DFT results

La4 Rh7 Sb6 [Im-3m, cubic] by r²SCAN => NN Rh–Sb separation 2.75 Å, NN La–Rh separation 3.18 Å
Li1 Mg1 O4 Pt1 [Imma, orthorhombic] by r²SCAN => NN Pt–O separation 1.95 Å, NN Li–O separation 1.97 Å, NN Mg–O separation 2.05 Å
In2 La1 Rh2 [P4/nmm, tetragonal] by r²SCAN => NN Rh–In separation 2.59 Å, NN La–Rh separation 3.34 Å
Sr2CaAg2 [P4/mbm] by r²SCAN => Ag–Ag nearest-neighbor distance 2.91 Å, NN Ca–Ag separation 3.35 Å, NN Sr–Ag separation 3.39 Å
Cs3Ga3V4O16 [P-1] by r²SCAN => NN V–O separation 1.62 Å, NN Ga–O separation 1.86 Å, NN Cs–O separation 2.95 Å
Fe1 Ni5 Pt2 [I4/mmm, tetragonal] by r²SCAN => NN Fe–Ni separation 2.47 Å, Ni–Ni nearest-neighbor distance 2.47 Å, NN Ni–Pt separation 2.60 Å
Eu2Co2O2SeS [P3m1] by r²SCAN => NN Co–O separation 1.87 Å, NN Eu–O separation 2.34 Å, NN Co–S separation 2.36 Å, NN Co–Se separation 2.42 Å
Ag1 Mg2 Zr1 [P4/mmm, tetragonal] by r²SCAN => NN Mg–Ag separation 2.88 Å, Zr–Zr nearest-neighbor distance 3.10 Å
YNiZnGa2 [I-4m2] by r²SCAN => NN Ni–Ga separation 2.42 Å, NN Zn–Ga separation 2.42 Å, NN Y–Ga separation 3.14 Å
Mn1 Na4 O6 Zn1 [C2, monoclinic] by r²SCAN+U => NN Mn–O separation 1.92 Å, NN Zn–O separation 2.05 Å, NN Na–O separation 2.22 Å
Ga1 Pt6 Rh1 [Fmmm, orthorhombic] by r²SCAN => Pt–Pt nearest-neighbor distance 2.73 Å, NN Rh–Ga separation 2.74 Å
B1 Ga2 O6 Y1 [C2/c, monoclinic] by r²SCAN => NN B–O separation 1.44 Å, NN Ga–O separation 1.82 Å, NN Y–O separation 2.26 Å
Ca1 La7 Y4 [P-1, triclinic] by r²SCAN => La–La nearest-neighbor distance 3.63 Å, NN La–Y separation 3.64 Å, Y–Y nearest-neighbor distance 3.65 Å, NN Ca–La separation 3.77 Å
C4H4O5N [P-1, triclinic] by r²SCAN+rVV10 => NN H–O separation 0.98 Å, NN C–O separation 1.21 Å, NN C–N separation 1.33 Å
Al1 P4 Sr4 [P4_2/nmc, tetragonal] by r²SCAN+rVV10 => NN Al–P separation 2.39 Å, NN Sr–P separation 3.11 Å
Cu1 Sc1 Sn1 Te3 [Pnma, orthorhombic] by r²SCAN+rVV10 => NN Cu–Te separation 2.54 Å, NN Sc–Te separation 2.90 Å, NN Sn–Te separation 3.19 Å
Cu2 Rh1 Sc4 Zn1 [R-3m, rhombohedral] by r²SCAN => NN Sc–Rh separation 2.75 Å, NN Sc–Cu separation 2.78 Å, NN Sc–Zn separation 2.84 Å
Au2 Pd2 Sc3 [C2/m, monoclinic] by r²SCAN => NN Sc–Pd separation 2.67 Å, NN Sc–Au separation 2.79 Å
Mo3 Ta5 [C2/m, monoclinic] by r²SCAN => Mo–Mo nearest-neighbor distance 2.74 Å, NN Ta–Mo separation 2.75 Å
C16H15N [P2_1, monoclinic] by r²SCAN+rVV10 => NN H–N separation 1.01 Å, NN C–H separation 1.08 Å, NN C–N separation 1.36 Å, C–C nearest-neighbor distance 1.38 Å
Rh4 W1 Zn3 [P4/mmm, tetragonal] by r²SCAN => NN Rh–Zn separation 2.61 Å, NN W–Rh separation 2.61 Å
La2CuSn2 [C2/m] by r²SCAN => NN Cu–Sn separation 2.68 Å, NN La–Sn separation 3.27 Å
Cl2 H1 Rb1 [R-3m, rhombohedral] by r²SCAN+rVV10 => NN H–Cl separation 1.55 Å, NN Rb–Cl separation 3.28 Å
Cr5 Na1 S8 [Cm, monoclinic] by r²SCAN => NN Cr–S separation 2.34 Å, NN Na–S separation 3.01 Å